Computed values

Task: estimate the r²SCAN result for Au2CuAl (I-4m2, tetragonal).
Answer: avg. Bader vol. (Au) 20.7 Å³, avg. Bader vol. (Cu) 12.0 Å³ and avg. Bader vol. (Al) 7.2 Å³